Calculated properties

compound & symmetry & system & theory & result \\
\hline
ordered W$_{0.5}$Mo$_{0.5}$Se$_{2}$ & P2$_{1}$/m & +2.4% uniaxial strain along [100] & PBE+D3(BJ) & longest Mo–X distance (X = first-shell neighbor) 2.836 angstrom; average transverse strain -0.743 % \\
molybdenum sulfide selenide (MoSeS) & C2/m & -2% biaxial strain in the (100) plane & PBE+D3(BJ) & longest Mo–X distance (X = first-shell neighbor) 2.520 angstrom; ε$_{⊥}$ (normal to the (100) plane) 0.794 % \\
W$_{2}$MoGeSi$_{5}$ & Cm & -1% uniaxial strain along [010] & PBE & longest Mo–X distance (X = first-shell neighbor) 2.705 angstrom; average transverse strain 0.151 % \\
ordered MoS$_{1.5}$Se$_{0.5}$ & Pmm2 & +1.2% biaxial strain in the (010) plane & PBE+D3(BJ) & longest Mo–X distance (X = first-shell neighbor) 2.530 angstrom; ε$_{⊥}$ (normal to the (010) plane) -0.432 % \\
FeMoAs$_{2}$ & Pmn2$_{1}$ & -4.5% biaxial strain in the (100) plane & PBE & longest Mo–X distance (X = first-shell neighbor) 2.556 angstrom; ε$_{⊥}$ (normal to the (100) plane) 6.045 % \\
ordered W$_{0.5}$Mo$_{0.5}$N & Pmma & +2% uniaxial strain along [010] & r2SCAN & longest Mo–X distance (X = first-shell neighbor) 2.200 angstrom; average transverse strain -0.486 % \\
Mo3ReS8 & Imm2, orthorhombic & +1% (010) biaxial strain & r2SCAN+D3(BJ) & longest Mo–X distance (X = first-shell neighbor) 2.445 angstrom; ε$_{⊥}$ (normal to the (010) plane) -0.490 % \\
NbMoO5 & Amm2 & -1.5% uniaxial strain along [001] & PBEsol & longest Mo–X distance (X = first-shell neighbor) 2.063 angstrom; average transverse strain 0.410 % \\